Crystal  Space group  Case  experiment  Method  Remark  Result
Ti4CoIr3Sb4  P-43m  -  -  GGA-PBEsol  -  volume per atom 18.4 Å3/atom
Sc2InY2N5  Immm  (010) surface, 4.7 Å film  -  revTPSS  doubtful: it includes the strain energy of another functional's geometry  specific surface energy 1.03 J m⁻²
TiTaC  Imma  -  -  GGA-PBEsol  -  lattice parameter a 6.164 angstrom; unit cell dimension b 6.197 angstrom; c 8.283 angstrom
trigonal Ga₂InP₃(112̄0) surface  P3m1  3.9 Å film  -  PBEsol+D3  -  conduction band minimum below the vacuum level 3.77 eV
monoclinic GeNiPtSi(100) surface  P2₁  4.9 Å film  -  GGA-PBE  -  workfunction 4.67 eV
h-MgO  P63/mmc  (10-10) surface, 18.3 Å film  MgO (Fm-3m): electron affinity = 1 eV  rSCAN  -  conduction band minimum below the vacuum level 1.94 eV
tetragonal FeGeRuZn  I4/mmm  -  -  GGA-PBE  doubtful: the cell and its end members may not have kept one structure  ΔE_mix vs. P4/mmm Ru₂ZnGe and P4/mmm Fe₂ZnGe 0.469 meV/atom
hcp Fe(0001) surface  -  9.5 Å film  Fe (δ, Im-3m): mean surface energy = 2.22 J/m² (high temperature, near melting point)  GGA-PBEsol  doubtful: it includes the strain energy of another functional's geometry  specific surface energy 3.36 J m⁻²
triclinic ordered K₂Se₁.₅S₁.₅  P1  -  -  GGA-PBEsol  -  heat of formation -0.79 eV per atom
wurtzite HgSe(112̄0) surface  -  4.3 Å film  -  PET-MAD-S 1.6 (machine-learned potential)  -  specific surface energy 0.17 J m⁻²
monoclinic ordered Hf₀.₅Zr₀.₅Se₂  P2₁/m  phosphorus at the selenium position (P(Se)) (next to 2 Hf and 1 Zr), 12.5% P  -  PBE+D3(BJ)  -  lattice parameter a 8.783 angstrom; unit cell dimension b 3.690 angstrom; c 8.715 angstrom; ⟨d⟩ from the doped site to its 3 NNs 2.562 angstrom; ΔV/V (per-atom volumes) -3.459 %
monoclinic As₂Br₂ScV  Pm  isolated sheet, 1 layer  -  MACE-MPA-0+D3(BJ) (machine-learned potential)  -  heat of formation -0.71 eV per atom
FeNiB  Ima2  (010) surface, 5.0 Å film  -  vdW-DF-cx  -  net spin moment 0.84 μB per atom
trigonal ordered Sn₀.₅Ge₀.₂₅Si₀.₂₅  P3m1  -  -  MACE-MPA-0 (machine-learned potential)  -  heat of formation 0.11 eV per atom
tetragonal ordered Al₀.₂₅In₀.₇₅  I4/mmm  -  -  PET-OMAD-S (machine-learned potential)  doubtful: it relaxed to a cell whose proportions differ from the given one's by over 8%  volume per atom 23.5 Å3/atom
RuSn2  I4/mcm  (101) surface, 10.6 Å film  -  GGA-PBEsol  -  mean distance to the closest neighbouring atom 2.702 angstrom; slab thickness d between the centres of the outermost atoms 9.139 angstrom; shortest interatomic distance d_min 2.640 angstrom